Task: estimate the PBE+D3(BJ) result for Hf3ZrS5Se3 in Cm (+1% biaxial strain in the (100) plane, other dimensions held).
Answer: hole mass (harmonic mean over directions) 0.377 m_e, energy relative to the unstrained cell 2.253 meV/atom and mean in-plane stress, positive in tension 1.527 GPa